DFT results

tetragonal Ba1 C2 Fe2 [I4/mmm], (001) in-plane biaxial strain of +3%, no out-of-plane cell relaxation
functional: GGA-PBEsol
mean density of states in a window of roughly ±0.2 eV centred on EF: 0.529 states/eV per atom
total energy per atom referenced to zero strain: 29.36 meV atom⁻¹
half-trace of the in-plane stress tensor (compression negative): 11.02 GPa

tetragonal Ni1 Ti2 [I4/mmm]
functional: rMS-RPBEl
mean density of states in a window of roughly ±0.2 eV centred on EF: 0.746 states/eV per atom
average vF: 3.583 10⁵ m/s

tetragonal In3 Mg1 [I4/mmm], with the lattice vectors of TiIn3
functional: AM05
mean density of states in a window of roughly ±0.2 eV centred on EF: 0.368 states/eV per atom
average vF: 13.70 10⁵ m/s

orthorhombic Ag1 Ga1 Sr2 [Amm2]
functional: GGA-PBEsol
mean density of states in a window of roughly ±0.2 eV centred on EF: 0.787 states/eV per atom
average vF: 3.908 10⁵ m/s
G_VRH: 12.47 GPa
Hill Young's modulus EH: 32.96 GPa
direction-averaged Drude plasma frequency: 3.814 eV
(ρλ)_avg over directions: 16.72 10⁻¹⁶ Ω m²